Simulation summary

crystal	space group	case	theory	Cu solution energy E_sol [eV]	enthalpy of solution of Cu at saturation [eV]	Cu-induced volume change per dopant atom [Å3]	heat of solution at saturation minus that from the element [eV]
ZrTaC2	No. 166	dilute limit of Cu doping	PBEsol	2.00	2.00	8.6	0.00